First-principles data

formula	space group	system	theory	result
AuGaTiS4	P63mc	-	r2SCAN+rVV10	calculated density 5.24 g/cm3; energy relative to competing phases 136 meV per atom; E_coh 4.26 eV per atom; D(EF) 0.42 per eV per atom
NbNi₂Pd₉	P3̄m1	double counting: fixed, bands: r2scan, kelvin: 600	r2SCAN+DMFT at 600 K with a fixed double counting	magnetic-ion share of the DMFT DOS at the gap edge where that share is smaller (0 if gapless or if a wide band sets the gap) 0.00 %